Calculated properties

We ran PBE+D3 on Br6Cl6K3RbSe2 (R3m) (remark: doubtful: it includes the strain energy of another functional's geometry) and found that its energy of mixing from K2SeBr3Cl3 and Rb2SeBr3Cl3 in the R-3m structure is 0.542 meV/atom.
We ran r²SCAN+D3(BJ) on RbKSeBr$_3$Cl$_3$ (No. 160) (remark: doubtful: the cell and its end members may not have kept one structure) and found that its energy of mixing from K2SeBr3Cl3 and Rb2SeBr3Cl3 in the R-3m structure is 0.750 meV/atom.